First-principles data

* YNi4Rh in Cmmm: r2SCAN interband ε2 at 3 eV 13, interband ε2 at 5 eV 5.8
* GdBiO4 in C2/c, no. 15: r2SCAN electron mass 2° off the c-axis 0.32 mₑ, electron effective mass along b 0.41 mₑ, electron eff. mass (2° off the (100) normal) 0.45 mₑ
* Ca2CuGe2Si in Fmmm, no. 69: r2SCAN modulus of rigidity 50.4 GPa, Young modulus 121 GPa, Poisson ratio (ν) 0.20, theoretical density 4.18 g cm⁻³, bulk modulus of elasticity 62.7 GPa, universal anisotropy factor AU 0.75
* La2BiN in P4/nmm, no. 129: r²SCAN+rVV10 theoretical density 7.57 g cm⁻³